Computed values

[DFT (PBE)] Ni2Cu3(001) slab [C2/m], 4.0 Å thick: magnetization M = 0.17 μB per atom
[DFT-LDA] SnSi4C5 [P3m1], V(Si)× defect (site 1 of 4), 30-site supercell: calculated largest energy gap near the Fermi level = 1.115 eV, calculated HOMO-LUMO energy gap ΔEHL = 0.000 eV